1. AlRhY₄ (space group F4̄3m, cubic): MS0 (remark: doubtful: it includes the strain energy of another functional's geometry) formation energy per atom -0.54 eV per atom
2. Sn₃AuPd₁₂ (space group P4/mmm, tetragonal), neutral Sn monovacancy (site 1 of 2), 32-atom cell, from the pure elements: rMS-RPBEl (remark: doubtful: it includes the strain energy of another functional's geometry) defect formation energy 3.66 eV
3. WRh2Co (space group Amm2): GAM D(E) averaged from about 0.4 eV below to about 0.4 eV above EF 0.684 states/eV per atom, spin polarization near EF -18.45 %, max. atomic spin moment ms 1.144 μB
4. Ta₄Hf₂C₅ (space group C2/m, monoclinic), B on the C site (next to 6 Hf), 1 in 15: HSE06 D(E) averaged from about 0.4 eV below to about 0.4 eV above EF 0.246 states/eV per atom